{"compound": "BaTiS4(110) slab", "space_group": "C2/c, No. 15", "system": "12.7 Å thick", "method": "PBEsol", "electron affinity (EA) [eV]": 3.5}
{"compound": "Ti2O3 (titanium(III) oxide)", "system": "(11-20) thin film, ca. 8 Å thick", "method": "HSEsol", "remark": "doubtful", "electron affinity (EA) [eV]": 3.6}
{"compound": "Na4GaI5(100) slab", "space_group": "C2/m, No. 12", "system": "13.1 Å thick", "method": "r2SCAN", "electron affinity (EA) [eV]": 1.8}
{"compound": "KCeSe4", "space_group": "P4/nbm", "system": "(100) surface, 6.3 Å film", "method": "r2SCAN", "electron affinity (EA) [eV]": 3.8}
{"compound": "In2NAs(110) slab", "space_group": "Pmc21, No. 26", "system": "16.9 Å thick", "method": "r2SCAN+SOC", "electron affinity (EA) [eV]": 4.7}
{"compound": "Ga2TeS", "system": "gallium-site zinc (next to 1 Ga, 1 S and 2 Te) in a sheet, substituted fraction x = 1/16", "method": "r2SCAN+D4", "remark": "doubtful", "electron affinity (EA) [eV]": 5.3}
{"compound": "Ba3Se2Po(10-10) slab", "space_group": "P-3m1, No. 164", "system": "16.4 Å thick", "method": "HISS+SOC", "electron affinity (EA) [eV]": 2.5}
{"compound": "NbSe2Br2", "space_group": "C2/m, No. 12", "system": "ultrathin sheet, 1-layer slab", "method": "r2SCAN+D3(BJ)-ATM", "electron affinity (EA) [eV]": 4.1}
{"compound": "Ti6CBi2(101) slab", "space_group": "I4/mmm, No. 139", "system": "4.8 Å thick", "method": "HSE06", "remark": "doubtful", "electron affinity (EA) [eV]": 3.8}
{"compound": "V2CdBr6", "space_group": "C2/m", "system": "sheet, 1 layer", "method": "LDA", "remark": "not the ground state", "electron affinity (EA) [eV]": 3.7}
{"compound": "Na2CdTiO4(100) slab", "space_group": "I-4, No. 82", "system": "5.1 Å thick", "method": "PBEsol", "electron affinity (EA) [eV]": 2.7}
{"compound": "Al2O3", "space_group": "C2/c", "system": "(010) surface, 8.6 Å film", "expt.": "Al2O3 (phase not stated): electron affinity 1 eV", "method": "HSE06", "electron affinity (EA) [eV]": 3.0}